DFT results

P on Si's site near the interface of SiO2 on the polar faces of 4H-SiC, 2.3 Å into the amorphous SiO2 from interface 2, the C face, (000-1), of 4H-SiC against SiO2, at a site bonded to 1 C + 3 O / TASK (remark: one site in one model; a metastable level in HSE06; the same calculation in HSE06 missed its lab check) / transition level above valence band of 4H-SiC (0/-1): 1.81 eV